Compound	Space group	Functional	Electrons' deformation potential [eV]
AsSe2	P21, No. 4	strained cells' levels (r²SCAN, without spin-orbit coupling)	2.6